compound  symmetry  case  functional  result
monoclinic Cd2K2STe2  C2/m  neutral vacant Te site (Va_Te), 28-site supercell  DD-r2SCANH  theoretical largest gap near E_F 1.818 eV; theoretical energy gap between occupied and unoccupied states 1.818 eV
cubic ZrRb2Br6  Fm-3m  -  hybrid DFT (HSE06)  theoretical E_gap 3.92 eV
orthorhombic Ga3ZnAu4Ba2  C222  Al at the Ga position (Al_Ga) (4-fold site), site fraction 1/9  DFT (r2SCAN)  electronic DOS in a window of about ±0.4 eV centered on the Fermi energy 0.505 states/eV per atom
tetragonal Al4NiCoIr2  P4/mmm  -  hybrid DFT (HSE06)  electronic DOS in a window of about ±0.4 eV centered on the Fermi energy 0.203 states/eV per atom; spin polarization around the Fermi energy 28.05 %; highest spin moment of any atom 1.404 Bohr magnetons
orthorhombic lead diselenide  Pnnm  neutral interstitial Pb (Pb_i), 24-site supercell  r2SCAN0  theoretical largest gap near E_F 1.838 eV; theoretical energy gap between occupied and unoccupied states 1.838 eV
rhombohedral Cd2CsBO3Cl2  R32  -  SevenNet-l3i5 (machine-learned potential)  elastic tensor component C44 4.88 GPa; maximum zone-centre phonon frequency ω_max of the modelled cell 1171 cm⁻¹; ν_VRH 0.323; longitudinal wave speed c_L in a polycrystal 3.175 km/s; polycrystalline shear wave velocity 1.624 km/s; θ_D from the mean sound velocity 177.3 K
NbMo2Pt2Si6  Cm  -  PET-OMAD-S (machine-learned potential)  atomic volume 14.2 Å³/atom
tin(II) oxide  -  N at the O position (N_O) in a sheet, dopant: N, 25%  r2SCAN+rVV10  vacuum work function 5.09 eV